Calculated properties

crystal, system, functional, remark, "log10 of net reaction events per site per second at 150 °C, disregarding competing reactions", "log10 of net reaction events per site per second at 250 °C, disregarding competing reactions", "log10 of net reaction events per site per second at 350 °C, disregarding competing reactions", "log10 of net reaction events per site per second at 450 °C, disregarding competing reactions"
amorphous Si3N4 with 4.3 NH2 and 4.3 NH per 100 Å² of surface, "reaction CHO2* + H* → H2 + CO2* at a full inhibitor layer of HCOOH (bound by HCOOH + NH2* → CHO2* + NH3; 4.3 per nm²), in-plane cell area 1.16 nm²", transition-state theory on rev-vdW-DF2//r²SCAN+rVV10, r2SCAN+rVV10 missed its lab check on layers' densities and losses; its edge-sharing tetrahedra may be unusually reactive; one patch of a glass that a learned potential made; the loss may only thin the layer; the slab has a lower form, -25.6, -18.1, -13.0, -9.3